a-SiO2 slab with 4.1 surface OH per nm², reaction RuCpEt(CO)2 → Ru(C5H5)Et(CO)* + CO (RuCpEt(CO)2 = dicarbonyl(cyclopentadienyl)(ethyl)ruthenium) at a full inhibitor layer of bis(dimethylamino)dimethylsilane (bound by SiMe2(NMe2)2 + H* → SiC4H12N* + C2H7N; 2.1 per nm²), less one molecule per cell,, surface cell area 1.45 nm², p = 10 Pa; transition-state theory on r2SCAN+rVV10 (remark: not checked against measurements; from a constrained structure, not a true saddle; one patch of a glass that a learned potential made; the reference layer relaxed to a lower form; the slab has a lower form; with estimated vibrations); log10(A / s⁻¹) for the reaction from the adsorbed state at 250 °C 13.1; log10[k(250 °C)/s⁻¹] for the adsorbed precursor state reacting -12.0
clean Co(0001) surface, reaction CoCp2 → Co(C5H5)* + C5H5* (CoCp2 = bis(cyclopentadienyl)cobalt) at a full inhibitor layer of acetic acid (bound by AcOH → C2H3O2* + ½ H2; 6.8 per nm²), less one molecule per cell,, surface cell area 1.47 nm², p = 10 Pa; transition-state theory on optB88-vdW//r2SCAN+rVV10 (remark: not checked against measurements; a structure isn't fully relaxed; from a constrained structure, not a true saddle; its electronic state is in doubt; the inhibitors move aside, over an unknown barrier; with estimated vibrations); log10[k(250 °C)/s⁻¹] for the adsorbed precursor state reacting -29.6
Si(100)-(2×1), with one NH2 and one H on each dimer, and every NH2 on the same side of the row, reaction Si-H* + MoO2Cl2 → Si-(MoO2Cl2·H)*, 1.18 nm² cell, gas at 10 Pa; transition-state theory on rev-vdW-DF2//r2SCAN+rVV10 (remark: this method missed its lab check on sticking probabilities; an approximate top, which may be no true saddle; the product can fall back, so it assumes a further step that takes 1 s); log10(r_net / s⁻¹) per site at 150 °C, competing reactions neglected -1.8; log10(r_net / s⁻¹) per site at 250 °C, competing reactions neglected -4.3; log10(r_net / s⁻¹) per site at 350 °C, competing reactions neglected -6.0; log10(r_net / s⁻¹) per site at 450 °C, competing reactions neglected -7.2
clean Cu(111) surface, reaction [C4H9S]* + Hf(OiPr)4 → OiPr* + [C4H9S]Hf(OiPr)3 (Hf(OiPr)4 = tetraisopropoxohafnium) at a full inhibitor layer of butanethiol (bound by BuSH → C4H9S* + ½ H2; 6.1 per nm²), less one molecule per cell,, surface cell area 1.48 nm², p = 10 Pa; transition-state theory on rev-vdW-DF2//r2SCAN+rVV10 (remark: not checked against measurements; a higher saddle may lie on the way; a surface atom is drawn up, over an unknown barrier; an inhibitor lifts off the surface, over an unknown barrier; from a constrained structure, not a true saddle; the separated products may be too high; the true top may be higher; with estimated vibrations); log10(r_net / s⁻¹) per site at 150 °C, competing reactions neglected -28.1; log10(r_net / s⁻¹) per site at 250 °C, competing reactions neglected -23.5; log10(r_net / s⁻¹) per site at 350 °C, competing reactions neglected -20.2
AlN(0001), with NH2 on three in four of the top Al atoms and NH3 on the rest, carrying the product of N-H* + Ru(acac)2(CO)2 → N-Ru(acac)(CO)2* + Hacac, H2 adsorbed, 1.00 nm² periodic slab model; rev-vdW-DF2//r2SCAN+rVV10 (remark: not checked against measurements; the polar slab has an unscreened field; the precursor's own reaction is doubtful); adsorption energy for molecular (undissociated) adsorption, negative if favorable -0.07 eV
clean Pt(111) surface, MoO2Cl2 adsorbed on a full inhibitor layer of butylphosphonic acid (bound by BuPO3H2 → PC4H10O3* + ½ H2; 4.8 per nm²), less one molecule per cell,, 1.67 nm² periodic slab model; rev-vdW-DF2//r2SCAN+rVV10 (remark: not checked against measurements; includes a rearrangement of the surface; the reference layer relaxed to a lower form); adsorption energy for molecular (undissociated) adsorption, negative if favorable -1.45 eV
bare c-TaN(100) (distorted), reaction MoOCl4 → MoOCl3* + Cl*, 1.54 nm² periodic slab model; rev-vdW-DF2//r2SCAN+rVV10 (remark: r2SCAN+rVV10 missed its lab check on barriers; a structure isn't fully relaxed; its electronic state is in doubt; other bonds change too; the ideal slab's distortion is peculiar to this cell); ΔE‡ relative to the separated reactants -6.31 eV; max ΔE‡ from a minimum on the path 0.48 eV
a-HfO2 slab with 6.7 surface OH per nm², reaction Hf(NEtMe)4 → HfC12H32N4(H)* (in which the surface's O-H bond parts, with what it took from the surface in brackets; Hf(NEtMe)4 = tetrakis(ethylmethylamido)hafnium) at a full inhibitor layer of ethanol (bound by EtOH + OH* → C2H5O* + H2O; 5.9 per nm²), less one molecule per cell,, 1.19 nm² periodic slab model; rev-vdW-DF2//r2SCAN+rVV10 (remark: not checked against measurements; a product has no bond to the surface, and might desorb; one patch of a glass that a learned potential made); reaction energy with the products still adsorbed, referenced to the separated reactants -0.29 eV
clean W(110) surface, reaction [C5H8N]* + Hf(NMe2)4 → NMe2* + [C5H8N]Hf(NMe2)3* (Hf(NMe2)4 = tetrakis(dimethylamido)hafnium) at a full inhibitor layer of pentanenitrile (bound by BuCN → C5H8N* + ½ H2; 2.7 per nm²), 1.48 nm² periodic slab model; r2SCAN+rVV10 (remark: not checked against measurements); reaction energy with the products still adsorbed, referenced to the separated reactants 0.10 eV
4H-SiC(0001), with one OH on each top Si atom, reaction Ru(dmbd)(CO)3 → Ru(dmbd)(CO)2* + CO (Ru(dmbd)(CO)3 = tricarbonyl(2,3-dimethylbutadiene)ruthenium), 0.98 nm² cell, gas at 10 Pa; transition-state theory on optB88-vdW//r2SCAN+rVV10 (remark: r2SCAN+rVV10 missed its lab check on sticking probabilities; from a constrained structure, not a true saddle; on the hexagonally stacked one of this polytype's two terraces; with estimated vibrations); Arrhenius activation energy of the reaction from the adsorbed state at 250 °C 1.95 eV; log10[k(250 °C)/s⁻¹] for the adsorbed precursor state reacting -7.7; log10 of the reaction probability per impingement at T = 250 °C -19.6
clean Ru(0001) surface, H2O adsorbed on a full inhibitor layer of trimethylamine (bound by NMe3 → C3H8N* + ½ H2; 3.2 per nm²), 1.57 nm² periodic slab model; transition-state theory on rev-vdW-DF2//r2SCAN+rVV10 (remark: r2SCAN+rVV10 missed its lab check on layers' densities and losses; includes a rearrangement of the surface); Arrhenius Ea for molecular desorption at 250 °C 0.40 eV; log10 of the molecular desorption rate constant in s⁻¹ at 150 °C 10.0; log10 of the molecular desorption rate constant in s⁻¹ at 250 °C 11.0; log10 of the molecular desorption rate constant in s⁻¹ at 350 °C 11.6; log10 of the molecular desorption rate constant in s⁻¹ at 450 °C 12.0
a-TiO2, 4.1 OH·nm⁻², with O-Ru(C5H5)* from ruthenocene (O-H* + RuCp2 → O-Ru(C5H5)* + CpH), reaction Ru(C5H5)* + H2 → RuH(C5H5)* + H* (with that H on an atom that held the fragment), 1.46 nm² periodic slab model; r2SCAN+rVV10 (remark: not checked against measurements; a lower path may exist; one patch of a glass that a learned potential made); ΔE‡ relative to the separated reactants 0.70 eV
clean (100)-oriented TiN surface, reaction Ru(tmm)(CO)3 → Ru(tmm)(CO)2* + CO* (Ru(tmm)(CO)3 = tricarbonyl(trimethylenemethane)ruthenium) at a full inhibitor layer of butanoic acid (bound by nPrCOOH → C4H7O2* + ½ H2; 5.6 per nm²), less one molecule per cell,, 1.78 nm² periodic slab model; optB88-vdW//r2SCAN+rVV10 (remark: not checked against measurements; a higher saddle may lie on the way; from a constrained structure, not a true saddle); ΔE‡ relative to the separated reactants 2.06 eV; change in transition-state energy due to the inhibitor (inhibited − uninhibited, most favorable site on each) 2.63 eV
a-Al2O3 slab with 7.2 surface OH per nm², reaction SiMe2(NMe2)2 → SiMe2(NMe2)* + NMe2* (with one of the surface's OH pulled off it and onto the Si in the product's settled form, so that the unit has no bond to the surface; SiMe2(NMe2)2 = bis(dimethylamino)dimethylsilane), surface cell area 1.11 nm², p = 10 Pa; transition-state theory on optB88-vdW//r2SCAN+rVV10 (remark: r2SCAN+rVV10 missed its lab check on sticking probabilities; a product has no bond to the surface, and might desorb; one patch of a glass that a learned potential made; other bonds change too; the product can fall back, so it assumes a further step that takes 1 s; the saddle covers only part of the step; the slab has a lower form; with estimated vibrations); log10(r_net / s⁻¹) per site at 150 °C, competing reactions neglected -9.4; log10(r_net / s⁻¹) per site at 250 °C, competing reactions neglected -8.3; log10(r_net / s⁻¹) per site at 350 °C, competing reactions neglected -7.8; log10(r_net / s⁻¹) per site at 450 °C, competing reactions neglected -7.8
MoO2Br2-reacted amorphous MoO3 (4.1 OH/nm², molybdenum native-oxide model), i.e. after O-H* + MoO2Br2 → O-MoO2Br* + HBr, reaction MoO2Br* + H2 → (MoO2Br·H2)* (with its H-H bond parted), surface cell area 1.46 nm², p = 10 Pa; transition-state theory on r2SCAN+rVV10 (remark: not checked against measurements; a structure isn't fully relaxed; one patch of a glass that a learned potential made; the path was followed in a higher electronic state; the precursor's own reaction is doubtful; with estimated vibrations); log10(r_net / s⁻¹) per site at 150 °C, competing reactions neglected -17.6; log10(r_net / s⁻¹) per site at 250 °C, competing reactions neglected -13.8; log10(r_net / s⁻¹) per site at 350 °C, competing reactions neglected -11.2; log10(r_net / s⁻¹) per site at 450 °C, competing reactions neglected -9.3
Si0.5Ge0.5(100), with OH on each dimer's Si and H on its Ge, on alternate sides of the row, bis(ethylcyclopentadienyl)ruthenium adsorbed on a full inhibitor layer of (dimethylamino)trimethylsilane (bound by SiMe3(NMe2) + H* → SiC3H9* + C2H7N; 3.3 per nm²), 1.22 nm² cell; r2SCAN+rVV10 (remark: one random arrangement of the alloy); interatomic distance of the closest molecule–inhibitor hydrogen–hydrogen pair 2.26 Å; height of the precursor's Ru relative to the undisturbed layer's topmost non-H atom 3.0 Å